DFT results

Calculations on O on N's site in β-Si3N4 (P63/m) (on the N site with 3 Si neighbours at a mean 1.73 Å, net spin 0 μB at charge +1 and 1 μB at charge 0) with DD-r2SCAN (remark: one charge is never the lowest (negative U); from an extrapolated curve; such values missed their lab check) yield a relaxation energy in charge state 0, from the equilibrium geometry of charge state +1 of 3.04 eV.
Calculations on Lu_Hf in hafnium(IV) oxide (Pca21, #29) (N↑ − N↓ equivalent to 2 μB at q = +1 and 1 μB at q = 0) with DD-r2SCAN (remark: the same atoms are lower as another defect; from an extrapolated curve; such values missed their lab check) yield a relaxation energy in charge state +1, from the equilibrium geometry of charge state 0 of 1.08 eV and a Huang–Rhys S of the final charge state +1 after a vertical transition at the geometry of charge state 0 of 35.
With HISS, we obtain for Pd_Si in low quartz (silicon(IV) oxide) (N↑ − N↓ equivalent to 1 μB at q = +1 and 2 μB at q = 0) (remark: the spin is unsure; a lower state was found; such values missed their lab check) a relaxation energy in charge state +1, from the equilibrium geometry of charge state 0 of 0.94 eV, a Huang–Rhys S of the final charge state +1 after a vertical transition at the geometry of charge state 0 of 28, an effective vibrational energy ħΩ of the charge +1 state along the +1/0 configuration coordinate of 24 meV, a relaxation energy in charge state 0, from the equilibrium geometry of charge state +1 of 1.14 eV, a Huang–Rhys S of the final charge state 0 after a vertical transition at the geometry of charge state +1 of 29 and an effective vibrational energy ħΩ of the charge 0 state along the +1/0 configuration coordinate of 30 meV.
Calculations on Re_Si in diamond cubic elemental silicon (N↑ − N↓ equivalent to 2 μB at q = +1 and 1 μB at q = 0) with DFT-HSE06 (remark: such values missed their lab check) yield a relaxation energy in charge state +1, from the equilibrium geometry of charge state 0 of 0.06 eV, a Huang–Rhys S of the final charge state +1 after a vertical transition at the geometry of charge state 0 of 1.6, an effective vibrational energy ħΩ of the charge +1 state along the +1/0 configuration coordinate of 35 meV, a relaxation energy in charge state 0, from the equilibrium geometry of charge state +1 of 0.06 eV, a Huang–Rhys S of the final charge state 0 after a vertical transition at the geometry of charge state +1 of 1.6 and an effective vibrational energy ħΩ of the charge 0 state along the +1/0 configuration coordinate of 37 meV.